{"formula": "ScTiMn4", "sg": "F-43m", "xc": "LDA (VWN)", "remark": "doubtful", "net magnetization [μ_B/atom]": 0.55}
{"formula": "YScInN3", "sg": "Imm2, #44", "xc": "mBEEF", "electron effective mass [m_0]": 0.45}
{"formula": "Pb2SSe2Te", "sg": "P3m1, #156", "xc": "SCAN+rVV10", "cell volume per atom [Å3/atom]": 31.1}
{"formula": "Lu2NbPO8", "sg": "P-42m", "xc": "r2SCAN+D3(BJ)", "highest Gamma-point phonon wavenumber of the calculated cell [cm^-1]": 938.8}
{"formula": "VCuAl2", "sg": "P4/mmm, #123", "xc": "HSE06 hybrid DFT", "lowest Γ-point phonon frequency excluding acoustic modes (imaginary reported as negative) [cm^-1]": 185.1}
{"formula": "Ba3LaO4", "sg": "C2/m", "xc": "DFT (PBEsol)", "remark": "without LO-TO splitting", "highest Γ-point phonon frequency [cm^-1]": 363}
{"formula": "CaMg3Se4", "sg": "Cm, #8", "case": "uniaxial strain ε = -1.2% along [010]", "xc": "r2SCAN meta-GGA", "cell volume per atom [Å3/atom]": 28.3}
{"formula": "HfPt2Au", "sg": "I4/mmm, #139", "case": "biaxial ε∥ = +1%, (001) plane", "xc": "HISS+SOC", "cell volume per atom [Å3/atom]": 16.6}
{"formula": "CuSc4C2S", "sg": "P-6m2", "xc": "HSE06 hybrid DFT", "near-Fermi-level density of states (DOS, window half-width ≈ 0.2 eV) [states/eV per atom]": 0.316}
{"formula": "SnGe", "sg": "C2/m, #12", "xc": "r2SCAN meta-GGA", "remark": "without LO-TO splitting", "highest Γ-point phonon frequency [cm^-1]": 263}
{"formula": "Ca2Tl3Al", "sg": "Cm, #8", "xc": "r2SCAN+SOC", "formation energy [eV per atom]": -0.36}
{"formula": "Li2LaBiS4", "sg": "P2/m, #10", "xc": "DFT (PBEsol)", "electron effective mass [m_0]": 0.39}
{"formula": "Pb2HfTiO6", "sg": "Imm2", "xc": "DFT (PBEsol)", "electron effective mass [m_0]": 0.38}
{"formula": "anatase TiO2", "sg": "I41/amd", "case": "+3% shear strain between [100] and [001]", "xc": "DFT (PBEsol)", "elastic strain energy [meV/atom]": 1.488, "shearing stress (τ) [GPa]": 1.408}
{"formula": "W2Al", "sg": "I4/mmm, #139", "xc": "r2SCAN+SOC", "cell volume per atom [Å3/atom]": 15.5}
{"formula": "MnCoP4", "sg": "P2/m, #10", "xc": "AM05", "near-Fermi-level density of states (DOS, window half-width ≈ 0.2 eV) [states/eV per atom]": 0.369, "spin polarization near the Fermi level [%]": -31.53, "maximum atom-resolved spin moment [Bohr magnetons]": 0.501}
{"formula": "RuGe2", "sg": "C2/m, #12", "case": "uniaxial strain ε = +0.5% along [100]", "xc": "r2SCAN meta-GGA", "maximum distance from Ge to its first-shell neighbors [Å]": 3.342, "average transverse strain [%]": -0.124}
{"formula": "Cs2K2ZnBi2", "sg": "R-3m, #166", "xc": "DFT (PBEsol)", "lowest Γ-point phonon frequency excluding acoustic modes (imaginary reported as negative) [cm^-1]": 19.35}
{"formula": "Li2BiAsO6", "sg": "C2, #5", "xc": "r2SCAN meta-GGA", "formation energy [eV per atom]": -1.49}
{"formula": "Rb2KTcO4", "sg": "I-4", "xc": "r2SCAN meta-GGA", "remark": "without LO-TO splitting", "highest Γ-point phonon frequency [cm^-1]": 802}
{"formula": "PdNi2Ga", "sg": "P4/mmm", "case": "-1.6% biaxial strain in the (110) plane", "xc": "r2SCAN meta-GGA", "cell volume per atom [Å3/atom]": 12.1}
{"formula": "BaGaAlS4", "sg": "P4/nbm", "xc": "PET-OMat-S (machine-learned potential)", "formation energy [eV per atom]": -1.35}
{"formula": "MgHgZn2Se4", "sg": "P3m1, #156", "xc": "r2SCAN meta-GGA", "calculated energy band gap [eV]": 0.89}
{"formula": "YInAl2N4", "sg": "I-4, #82", "case": "biaxial ε∥ = +4.5%, (001) plane", "xc": "PET-OMAD-S+D3(BJ) (machine-learned potential)", "lowest Γ-point phonon frequency excluding acoustic modes (imaginary reported as negative) [cm^-1]": 151.3}